Computed values

| Formula | Symmetry | Case | Theory | Remark | Result |
|---|---|---|---|---|---|
| GeHf5N8 | I-4 | - | PET-OMat-S (machine-learned potential) | - | shear modulus (Hill average) 31.18 GPa; Young's modulus (Hill average) 85.22 GPa; elastic constant C11 136.5 GPa; elastic constant C12 129.6 GPa; elastic constant C13 63.88 GPa; elastic constant C33 174.0 GPa |
| SnSi₃Ge₄ | Amm2 | -3% (001) biaxial strain | GFN1-xTB (tight binding) | - | energy relative to the unstrained cell 14.41 meV/atom; mean in-plane stress, positive in tension -3.256 GPa |
| GeSi₂N₄ | P2₁/m | - | DFT (PBEsol) | - | computed band gap 3.3 eV |
| Co₄NbTa | F-43m | in the ferromagnetic phase | rSCAN | doubtful | largest spin moment on one atom 1.392 μB |
| CuCa₂O₂Cl₂ | I4/mmm | - | DFT (PBE) | - | density of states within about 0.2 eV of the Fermi level 0.124 states/eV per atom |
| Ga₂TeSe | R3m | -0.5% (0001) biaxial strain | PBE+D3(BJ) | - | volume 27 Å³/atom |
| MgCu2-type Mo₂Hf | - | uniaxial strain ε = +1% along [110] | DFT (r2SCAN) | - | density of states within about 0.2 eV of the Fermi level 0.490 states/eV per atom; energy relative to the unstrained cell 1.093 meV/atom; uniaxial stress, positive in tension 2.006 GPa |
| W4SeS7 | Cm | - | PET-MAD-S 1.6+D3(BJ) (machine-learned potential) | - | volume 18 Å³/atom |
| L10 NiCo | - | - | DFT (LDA) | doubtful: it includes the strain energy of another functional's geometry | formation energy 0.0 eV/atom |
| NbTaLi₂O₆ | R3 | under uniaxial strain of +1.6% in the [11-20] direction, other dimensions fixed | DFT (PBEsol) | - | energy relative to the unstrained cell 1.476 meV/atom; uniaxial stress, positive in tension 3.363 GPa |
| Ni₂Co₂RuFe | Pm | under uniaxial strain of +2% in the [010] direction, other dimensions fixed | DFT (PBE) | - | density of states within about 0.2 eV of the Fermi level 1.371 states/eV per atom; spin polarisation near the Fermi level -31.13 %; largest spin moment on one atom 2.441 μB; energy relative to the unstrained cell 4.884 meV/atom; uniaxial stress, positive in tension 6.770 GPa |
| SnGeS2 | P4mm | - | rVV10 | - | hole mass (harmonic mean over directions) 0.492 m_e |